Calculated properties

According to r2SCAN ΔSCF on r2SCAN+rVV10 geometries, an O atom (in C2F3O2; bonded to C, and to Si of the surface) of reacted CF3COOH (split into C2F3O2 (on Si) and H (on O)) on dehydrated amorphous SiO₂ with strained, exposed Si sites and 1.4 free OH/nm² (coverage 0.69 per nm²) (remark: its lab check passed, but had no case like this; one small patch, and a learned potential made the glass; the surface is metastable, as it has a lower form; other products may be lower) has an O 1s core-electron binding energy (CEBE) from the adsorbate-free substrate's vacuum level on a scale anchored to one measured line of 539.80 eV, an O 1s relative binding energy (substrate line set to zero) of 1.63 eV, an O 1s initial-state shift vs. the substrate line of 1.50 eV and an O 1s final-state shift vs. the substrate line of 0.13 eV.